First-principles data

According to transition-state theory on PBEsol with r²SCAN+rVV10's prefactor, a single Cu adatom on Cu(100) with the in-plane lattice compressed by 1.5% in both directions (remark: not checked against measurements; the prefactor is assumed, and may be tenfold off) has a rate per path of exchange with a surface atom (25 °C) of 2.3e-06 s⁻¹, a rate per path of exchange with a surface atom (100 °C) of 0.010 s⁻¹, a rate per path of exchange with a surface atom (250 °C) of 150 s⁻¹ and a rate per path of exchange with a surface atom (400 °C) of 31000 s⁻¹.